DFT results

formula & system & method & remark & result \\
\hline
the reaction Mo(cyclo[C(CH2)CHCHCHCHCH])(PhMe)* → Mo(PhMe)* + cyclo[C(CH2)CHCHCHCHCH]* on Mo(110) precovered with 9.1 O per nm² & 1.75 nm² cell & RPBE//rev-vdW-DF2 & the saddle has no imaginary mode on a rigid slab; the saddle is mainly another motion than the bond's breaking & forward barrier E_a,fwd, referenced to the adsorbed reactant 0.24 eV; transition-state energy relative to the separately adsorbed products 1.24 eV \\
reaction Rh(MeCp)(chd)* → Rh(MeCp)* + chd* on Rh(211) precovered with 7.9 O per nm² & 1.78 nm² cell, chd: 1,3-cyclohexadiene & RPBE//rev-vdW-DF2 & the layer rearranges into a higher form than its reference, and a lower one may exist; an adsorbate's ring lies on the surface, and has nearly left its metal; the barrier may be too high, as the path starts above the reactants' lowest state; the surface itself rearranges; the reactant is unbound in this method, so this means little & forward barrier E_a,fwd, referenced to the adsorbed reactant 1.32 eV \\
*CCCHCHO → *CCCHCO + *H over Ir(100) & - & RPBE//rev-vdW-DF2 & - & forward barrier E_a,fwd, referenced to the adsorbed reactant 0.39 eV \\
the reaction Ru(C2H5)Cp(CO)2* → RuCp(CO)2* + C2H5* on Ru(10-15) precovered with 8.9 CO per nm² & 1.69 nm² cell & r2SCAN+rVV10//rev-vdW-DF2 & the same calculation in rev-vdW-DF2 missed its lab check on clean surfaces' barriers; the barrier may be far too high, as the path may not begin at the reactant's lowest pose & forward barrier E_a,fwd, referenced to the adsorbed reactant 1.01 eV \\
reaction Co(tmeda)Cl2* → CoCl2* + tmeda* on Si-terminated CoSi2(111) & tmeda: tetramethylethylenediamine & optB88-vdW//rev-vdW-DF2 & the same calculation in rev-vdW-DF2 missed its lab check & forward barrier E_a,fwd, referenced to the adsorbed reactant 0.62 eV \\
decomposition of adsorbed HCl to Cl and H adatoms on Si-terminated tetragonal-phase WSi2(112) already carrying 12.1 F adatoms per square nanometer & slab area 1.24 × 10⁻¹⁴ cm² per cell & rev-vdW-DF2 & this method missed its lab check on clean surfaces' barriers; the surface itself rearranges; the layer has a lower arrangement that the search missed; the layer rearranges into a higher form than its reference, and a lower one may exist; the search may have missed a lower arrangement of the layer; may include a further rebuilding of the surface; the saddle is mainly another motion than the bond's breaking & forward barrier E_a,fwd, referenced to the adsorbed reactant 0.89 eV \\
the reaction Al(CH3CH(CH2)CH3)3* → Al(CH3CH(CH2)CH3)2* + CH3CH(CH2)CH3* on Al/Ni-terminated NiAl(110) precovered with 1.8 acac per nm² & 1.64 nm² cell, acac: acetylacetonate & r2SCAN+rVV10//rev-vdW-DF2 & the same calculation in rev-vdW-DF2 missed its lab check on clean surfaces' barriers & forward barrier E_a,fwd, referenced to the adsorbed reactant 0.25 eV; energy of the activated complex relative to the reactant in the gas phase -1.11 eV; transition-state energy relative to that on the clean surface, both referenced to the gas phase 0.22 eV \\
RuH2(PF3)4* → RuH(PF3)4* + H* step on Al-terminated RuAl(100) at a CH3 precoverage of 2.5 nm⁻² & slab area 1.61 × 10⁻¹⁴ cm² per cell & optB88-vdW//rev-vdW-DF2 & the same calculation in rev-vdW-DF2 missed its lab check on clean surfaces' barriers; an adsorbed state may be short-lived; only an estimate, as no saddle converged; the top lies below the separated reactants or products & forward barrier E_a,fwd, referenced to the adsorbed reactant -0.02 eV \\
reaction Mo(CH3NCH2)(N(CH3)2)* → Mo(N(CH3)2)* + CH3NCH2* on Si-terminated Mo5Si3(110) & - & rev-vdW-DF2 & this method missed its lab check & forward barrier E_a,fwd, referenced to the adsorbed reactant 1.02 eV \\
reaction AlH(acac)* → AlH* + acac* on Al/Cu-terminated θ-CuAl2(101) & acac: acetylacetonate & optB88-vdW//rev-vdW-DF2 & the same calculation in rev-vdW-DF2 missed its lab check & forward barrier E_a,fwd, referenced to the adsorbed reactant 1.39 eV \\
reaction AlH(MeCp)* → AlH* + (MeCp)* on Al-terminated D023-ZrAl3(110) & - & r2SCAN+rVV10//rev-vdW-DF2 & the same calculation in rev-vdW-DF2 missed its lab check & forward barrier E_a,fwd, referenced to the adsorbed reactant 0.60 eV \\
SiH2I2(ads) → SiH2I(ads) + I(ads) over O-precovered (12.3 per nm²) Ru/Si-terminated RuSi(110) of the CsCl type & slab area 0.97 × 10⁻¹⁴ cm² per cell & optB88-vdW//rev-vdW-DF2 & the same calculation in rev-vdW-DF2 missed its lab check on clean surfaces' barriers; the surface itself rearranges; the layer rearranges into a lower form than its reference; it may split as it lands; the layer has a lower arrangement that the search missed; counts from the reactant's rearranged layer; the search may have missed a lower arrangement of the layer; may include a further rebuilding of the surface & forward barrier E_a,fwd, referenced to the adsorbed reactant 1.57 eV \\